* SiSeS (P21/c, no. 14): vdW-DF3-opt2 E_f -0.52 eV per atom
* CsKTe3 (Cmc21, no. 36): HSE06 volume 43.9 Å³/atom
* Ag3AsS4 (I-42m): HSE06 calculated bandgap energy 1.60 eV
* V2Mn4Al3 (P-3m1, no. 164): r2SCAN calculated bandgap energy 0.00 eV
* K2SrCdSb2 (Pmc21): r2SCAN mass density 4.26 g cm⁻³, ΔE vs. competing phases -14 meV/atom, E_coh per atom 2.40 eV per atom
* MnSn(PO4)2 (C2/m, no. 12): r2SCAN+U largest site-resolved magnetic moment 4.16 Bohr magnetons, magnetization 0.00 T, ferromagnetic stabilization energy relative to the lowest competing magnetic order -1 meV per magnetic atom
* Ti5TaCo4 (P4/mmm): r2SCAN shear modulus of elasticity 79 GPa, tensile modulus 202 GPa
* ScGaTe3 (Cmc21, no. 36): HSE06, with r2SCAN's spin-orbit correction calculated band-gap energy (E_g) in the PV cell 0.70 eV
* LuGaO3 (P63cm), (11-20) surface: r2SCAN valence band maximum below the vacuum level 6.21 eV
* ScTi4N5 (R-3m, no. 166): r2SCAN mass density 5.19 g cm⁻³, ΔE vs. competing phases 2 meV/atom, E_coh per atom 6.66 eV per atom, DOS at E_F 0.38 per eV per atom
* ordered ZnSn0.5Si0.5As2 (I-4, no. 82): r2SCAN+rVV10 mass density 5.20 g cm⁻³, ΔE vs. competing phases 7 meV/atom, E_coh per atom 3.24 eV per atom
* BaTeS3 (Pnma): r2SCAN B_0 28 GPa